Calculated properties

According to DFT (PBEsol), AlCsGeS₄ (space group I222) has a formation energy of -0.95 eV per atom.
According to r2SCAN+D4, CuYCl₄ (space group I4₁/a) has a density ρ of 3.73 g/cc.
According to optB86b-vdW, Nb₃C₂Se₂ (space group R-3m) has a formation energy of -0.75 eV per atom.
According to r2SCAN+rVV10, averaged at 300 K, YCaTlSe₃ (space group Imm2) has an average hole effective mass of 0.34 m₀.
At the GW (G0W0 from r2SCAN) level, Ca3O2(OH)2 (space group P63mc) (start: r²SCAN) shows a calculated E_gap of 6.88 eV.
According to r2SCAN meta-GGA, Na2MgF4 (space group I4/mmm) has an atomic volume of 12.5 Å^3/atom.
At the r2SCAN+rVV10 level, WSnPd₂S₄ (space group I-42m) shows a formation energy of -0.38 eV per atom.
At the r2SCAN, for the best-conducting or the mean polarisation level, MgCaP₂ (space group R-3m) (remark: above a zero of ε1 at 3.87 eV that is too damped to count) shows a lowest plasmon resonance energy (max-conductivity or avg. polarization) of 15.83 eV.